DFT results

Formula & Space group & Theory & Frequency ω of the strongest infrared-active mode [1/cm] & Intensity of the strongest IR band [km/mol] & sum of IR intensities [km/mol] & Highest polar LO phonon frequency [1/cm] \\
\hline
SrMg$_5$Bi$_4$ & P$\bar{3}$m1 & r²SCAN+rVV10 and r²SCAN & 199 & 1150 & 3437 & 243 \\